Calculated properties

crystal	case	functional	remark	segregation energy from the same sort of site in bulk MoSi2 (negative if bound) (most stable site) [eV]
C11b MoSi2 (112)[1-10] symmetric tilt GB with Co on Mo sites	with 1.22 solute atoms per square nanometre	DFT (PBEsol)	not checked against measurements	-0.70